{"formula": "Ba₂AgAu₄Sb₃", "sg": "#115", "xc": "vdW-DF-cx", "cell volume per atom [Å³/atom]": 25.3}
{"formula": "TiPdRhGa", "sg": "#119", "xc": "hybrid DFT (HSE06)", "cell volume per atom [Å³/atom]": 14.3}
{"formula": "KNaCu₂Br₄", "sg": "#23", "xc": "DFT (r2SCAN)", "D_calc [g/cm³]": 3.591, "nearest-neighbor distance averaged over all atoms [angstrom]": 2.485, "cell parameter a [angstrom]": 7.225, "b-axis length [angstrom]": 7.879, "mean Na-site bond distance (CN = 4) [angstrom]": 2.862}
{"formula": "AcBr₂I", "sg": "#63", "xc": "WC", "calculated band gap Eg [eV]": 2.76}
{"formula": "SeOF2", "sg": "Pca21", "xc": "rVV10", "remark": "without LO-TO splitting", "highest-frequency Γ mode without LO–TO splitting [cm-1]": 873}
{"formula": "eta-AuSn₄", "sg": "#68", "case": "+0.8% uniaxial strain along [001]", "xc": "DFT (r2SCAN)", "D(E) averaged from about 0.2 eV below to about 0.2 eV above EF [states/eV per atom]": 0.404, "E_strained − E_unstrained [meV atom⁻¹]": 0.442, "tension-positive uniaxial stress [GPa]": 0.619}
{"formula": "KLiO", "sg": "#216", "xc": "hybrid DFT (HSE06)", "electron effective mass [m₀]": 0.47}
{"formula": "silica", "sg": "#33", "xc": "PET-OMAD-S (machine-learned potential)", "bulk modulus [GPa]": 16, "lab value": "SiO2 (amorphous, fused quartz): bulk modulus 36.5 GPa"}
{"formula": "LaTiN₂", "sg": "#166", "xc": "PET-MAD-S 1.6 (machine-learned potential)", "frequency of the lowest Γ-point optical mode (negative values denote imaginary frequencies) [cm-1]": 125.9}
{"formula": "indium bismuthide", "sg": "#129", "case": "+2.25% shear strain between [100] and [001]", "xc": "HLE17", "mean magnitude of the group velocity on the Fermi surface [10⁵ m/s]": 6.477}
{"formula": "Sn3CGe2", "sg": "I-4m2", "xc": "hybrid DFT (HSE06)", "enthalpy of formation [eV/atom]": 0.51}
{"formula": "ε-Ti2N", "sg": "P42/mnm", "xc": "DFT (r2SCAN)", "remark": "without LO-TO splitting", "highest-frequency Γ mode without LO–TO splitting [cm-1]": 641}
{"formula": "Pt5Zn", "sg": "P4/mmm", "xc": "DFT (PBEsol)", "enthalpy of formation [eV/atom]": -0.18}
{"formula": "CsRb₂Ir₃Te₆", "sg": "#8", "xc": "DFT (PBEsol)", "remark": "without LO-TO splitting", "highest-frequency Γ mode without LO–TO splitting [cm-1]": 181}
{"formula": "AgCuAl4", "sg": "P4/mmm", "case": "on the lattice of AgCuGa4", "xc": "rMGGAC", "D(E) averaged from about 0.2 eV below to about 0.2 eV above EF [states/eV per atom]": 0.239}
{"formula": "Al2Ga4As3Sb3", "sg": "P3m1", "xc": "DFT (PBEsol)", "Hill shear modulus [GPa]": 33.97, "Hill Young's modulus EH [GPa]": 85.66, "stiffness matrix element C11 [GPa]": 110.7, "stiffness matrix element C12 [GPa]": 39.30, "stiffness matrix element C13 [GPa]": 29.65, "stiffness matrix element C33 [GPa]": 118.9}